[PET-OMAD-S (machine-learned potential)] sphalerite-type CdSe (110), 8.6 Å thin film: surface energy σ = 0.33 J/m²
[DFT-LDA] B20 MnSi (001), 4.5 Å thin film (remark: doubtful: it includes the strain energy of another functional's geometry): surface energy σ = 2.81 J/m²